We ran DFT-r2SCAN on neutral v_Zr (site 2 of 4) in CaPb3Zr4O12 [P1, No. 1] (40-atom cell, chemical potentials of the pure elements) and found that its ΔEf is 13.67 eV. We ran r2SCAN+D3(BJ) on Cd substituting for Rh in VRh [P4/mmm] (1 in 16) and found that its substitution energy is 1.54 eV. We ran DFT-HSE06 on Hf_Ca in CaLaAl2Si2 [P-3m1, No. 164] (1/4 substitution) and found that its substitution energy is 0.54 eV. When Al3GaGe4Se4 [Pm, No. 6] is calculated with rVV10, the bulk modulus B is 36 GPa. We ran DFT-r2SCAN on the (101) Ru4NiAl5 surface [P4/mmm, No. 123] (11.7 Å thick film) and found that its density of states within about 0.2 eV of the Fermi energy is 0.648 states/eV per atom. We ran DFT-PBEsol on the (001) cubic zinc peroxide surface (9.8 Å thick film) and found that its γ_surf is 0.70 J/m². When a neutral B vacancy (site 3 of 3) in Ta2NbMoB4 [Amm2] (24-atom cell, from the pure elements) is calculated with SevenNet-l3i5 (machine-learned potential), the ΔEf is 1.79 eV. In the lab, ZnTe (phase not stated) shows a band gap of 2.26 eV (300 K, direct; zincblende and wurtzite not distinguished). We ran DFT (LDA) on zinc telluride [P63mc, No. 186] and found that its calculated energy band gap is 1.16 eV. When the (10-10) surface of Rb2KRhCl6 [P-3m1] (12.1 Å film) is calculated with rev-vdW-DF2, the electron affinity χ is 3.53 eV. We ran DFT-HSE06 on the (10-10) surface of PdNi5 [P-3m1] (11.0 Å film) (remark: doubtful: it includes the strain energy of another functional's geometry) and found that its γ_surf is 1.60 J/m². We ran DFT-r2SCAN on neutral O_i in Ba2LaFeO6 [Fm-3m, No. 225] (calculated in a cell of 30 atoms) (remark: not the ground state) and found that its calculated widest gap in the density of states around EF is 0.904 eV and its calculated energy separation between the highest filled and lowest empty states is 0.904 eV. We ran DFT-HSE06 on Nb3VMo2Si4 [Amm2] and found that its calculated energy band gap is 0.00 eV. When Al_Ga in Zr3GaN2 [P63/mmc, No. 194] (1/6 substitution) is calculated with MACE-MPA-0 (machine-learned potential), the substitution energy is 0.34 eV. When neutral v_O (site 2 of 4) in TiSi3O8 [Pmmm, No. 47] (calculated in a cell of 36 atoms) is calculated with TPSS, the calculated widest gap in the density of states around EF is 0.359 eV and the calculated energy separation between the highest filled and lowest empty states is 0.000 eV. We ran DFT-r2SCAN on the (001) La2IrRhB2N2 surface [P-4m2, No. 115] (22.5 Å thick film) and found that its average nearest-neighbour interatomic distance is 1.935 Å, its vertical distance between the film's topmost and bottommost nuclei is 20.13 Å and its closest atom–atom distance is 1.454 Å. When neutral v_Ga in GaAl2P3 [P63mc, No. 186] (calculated in a cell of 36 atoms) is calculated with DFT-r2SCAN, the average outward displacement of the defect's nearest neighbors is -0.049 Å and the max. displacement of host atoms is 0.089 Å. When the (100) Ti4FeNi surface [Cmmm, No. 65] (8.4 Å thick film) is calculated with DFT-HSE06, the calculated energy band gap is 0.00 eV. When Ta2InSe2S2 [Imm2, No. 44] is calculated with r2SCAN-L, the calculated energy band gap is 0.00 eV. When Nb_Zr in Zr3InC [Pm-3m, No. 221] (8.33% Nb-doped) is calculated with DFT-r2SCAN (remark: doubtful: the cells may differ in a second way, such as a distortion that only some of them made, so their differences needn't come from the stated change), the density of states within about 0.4 eV of the Fermi energy is 0.532 states/eV per atom. We ran DFT-r2SCAN on Zn2CdHg2Se2Te3 [Cm, No. 8] and found that its electron effective mass is 0.05 m₀. When KRbMnF5 [Pmmm, No. 47] is calculated with DFT-HSE06, the enthalpy of formation is -2.88 eV atom⁻¹. When InGa2Al2BAs6 [Cm] is calculated with DFT-HSE06, the ρ is 4.830 g/cm^3, the average nearest-neighbour interatomic distance is 2.346 Å, the lattice constant a is 20.56 Å, the unit-cell edge length b is 3.949 Å, the c-axis length is 6.883 Å and the conventional unit-cell parameter β is 108.9 °. We ran DFT-PBEsol on the (101) Ta3IrRh2 surface [P4/mmm, No. 123] (11.0 Å thick film) and found that its γ_surf is 2.97 J/m². When N_O in LaNbPO [P4/nmm, No. 129] (1/8 substitution) is calculated with DFT-r2SCAN, the substitution energy is 4.57 eV. When the (110) LaY3In2 surface [Pmc21, No. 26] (4.7 Å thick film) is calculated with DFT-r2SCAN, the work function Φ is 3.38 eV. We ran DFT-HSE06 on Rh_Sr in scheelite-type strontium molybdate (1/4 substitution) and found that its lattice constant a is 5.319 Å, its c-axis length is 12.33 Å, its mean dopant-site bond length (CN = 8) is 2.593 Å and its relative change in volume per atom is -1.797 %. When neutral v_Ge (site 3 of 5) in ordered Ge0.9375Si0.0625 [Fmm2, No. 42] (calculated in a cell of 32 atoms) is calculated with DFT-HSE06, the calculated energy separation between the highest filled and lowest empty states is 0.000 eV. We ran HSEsol on Ag2SiSe3 [Cm] and found that its calculated energy band gap is 0.50 eV. We ran DFT-HSE06 on the (100) surface of AlB2P2As [I-4m2] (3.4 Å film) (remark: doubtful: it includes the strain energy of another functional's geometry) and found that its γ_surf is 0.78 J/m². We ran DFT-PBEsol on the (001) K2IrO4 surface [C2/m, No. 12] (5.8 Å thick film) and found that its work function Φ is 3.00 eV. When the (010) PuNiC2 surface [Amm2, No. 38] (6.8 Å thick film) is calculated with DFT-HSE06, the total magnetic moment per atom is 1.38 μB per atom. When the (010) Y2Ni3B6 surface [Cmmm, No. 65] (8.6 Å thick film) is calculated with MS-PBEl (remark: doubtful: it includes the strain energy of another functional's geometry), the γ_surf is 2.94 J/m².